Calculated properties

Task: estimate the r²SCAN result for CsAuZnTe2 (space group Cmme).
Answer: hole effective mass (harmonic mean over directions) 0.568 mₑ and largest normal-mode wavenumber at the simulation cell's Brillouin-zone center 189.8 1/cm

Q: What does GGA-PBEsol give for LaGaSe2 (space group Pmn21)?
A: The hole effective mass (harmonic mean over directions) is 0.303 mₑ, the G_Hill is 38.05 GPa, the VRH-averaged elastic modulus E is 95.11 GPa, the polycrystalline Poisson's ratio ν (Hill average) is 0.250 and the polycrystalline longitudinal sound velocity is 4.235 km s⁻¹.

Q: What does DFT-LDA give for K3NaZn2Se4 (space group Cm)?
A: The hole effective mass (harmonic mean over directions) is 0.715 mₑ.

Q: What does WC give for SrInClBr2 (space group P21/m)?
A: The hole effective mass (harmonic mean over directions) is 4.674 mₑ.

Q: What does GLLB-SC give for Ba2CaS3 (space group Immm) (remark: doubtful)?
A: The hole effective mass (harmonic mean over directions) is 0.705 mₑ.

Q: What does r²SCAN give for ordered In0.6Ga0.4P (space group Imm2)?
A: The hole effective mass (harmonic mean over directions) is 0.204 mₑ.

Q: What does GGA-PBEsol give for SrZrP2O8 (space group C2/m) (remark: doubtful)?
A: The hole effective mass (harmonic mean over directions) is 5.295 mₑ.

Task: estimate the MGGAC result for In2SeS (space group P2/m).
Answer: hole effective mass (harmonic mean over directions) 0.678 mₑ

Q: What does r²SCAN give for BaPbC4N4S4 (space group C2) (remark: doubtful)?
A: The hole effective mass (harmonic mean over directions) is 1.422 mₑ.

Q: What does optB88-vdW give for CaWSe2O2 (space group I41) (remark: doubtful)?
A: The hole effective mass (harmonic mean over directions) is 1.417 mₑ.

Q: What does GGA-PBEsol give for MgAl2Se2S2 (space group P2)?
A: The hole effective mass (harmonic mean over directions) is 1.090 mₑ, the G_Hill is 20.56 GPa, the VRH-averaged elastic modulus E is 53.48 GPa, the largest normal-mode wavenumber at the simulation cell's Brillouin-zone center is 457.3 1/cm, the ΔE_mix vs. P-42m MgAl2Se4 and P-42m MgAl2S4 is 2.318 meV/atom and the polycrystalline Poisson's ratio ν (Hill average) is 0.301.

Q: What does r²SCAN give for KNaAu2Te2 (space group Amm2)?
A: The hole effective mass (harmonic mean over directions) is 0.623 mₑ.

Task: estimate the GGA-PBEsol result for CaMgSF2 (space group P4mm) (remark: doubtful).
Answer: hole effective mass (harmonic mean over directions) 0.795 mₑ

Task: estimate the TASK result for Na2TiTeO6 (space group R-3).
Answer: hole effective mass (harmonic mean over directions) 2.122 mₑ

Q: What does r2SCAN+D3(BJ)-ATM give for In2Al3GaP6 (space group P1)?
A: The hole effective mass (harmonic mean over directions) is 0.294 mₑ.

Q: What does r²SCAN give for Na2SiTeO6 (space group R3) (remark: doubtful)?
A: The hole effective mass (harmonic mean over directions) is 5.542 mₑ.

Q: What does GGA-PBEsol give for KInO2 (space group P63/mmc) (remark: doubtful)?
A: The hole effective mass (harmonic mean over directions) is 1.690 mₑ.

Task: estimate the r2SCAN-L result for InSb3N2As2 (space group P3m1).
Answer: hole effective mass (harmonic mean over directions) 0.229 mₑ

Task: estimate the r²SCAN result for ordered YIn0.5Al0.5N2 (space group P3m1).
Answer: hole effective mass (harmonic mean over directions) 0.480 mₑ

Q: What does GGA-PBEsol give for NbRuAs (space group F-43m) (remark: doubtful: the gap is so narrow that the bands may be inverted)?
A: The hole effective mass (harmonic mean over directions) is 0.611 mₑ.

Task: estimate the N12 result for SnPb3STe3 (space group Pmm2) (remark: doubtful: the gap is so narrow that the bands may be inverted).
Answer: hole effective mass (harmonic mean over directions) 0.158 mₑ

Task: estimate the r²SCAN result for ordered ZnHf0.5Ti0.5N2 (space group P2/m) (remark: doubtful: two programs disagree under PBEsol).
Answer: hole effective mass (harmonic mean over directions) 0.364 mₑ

Task: estimate the optPBE-vdW result for MgAgGaSe2S (space group P1) (remark: doubtful).
Answer: hole effective mass (harmonic mean over directions) 1.002 mₑ

Q: What does r²SCAN give for CsAg2Cl2I (space group P21/m) (remark: doubtful)?
A: The hole effective mass (harmonic mean over directions) is 1.970 mₑ.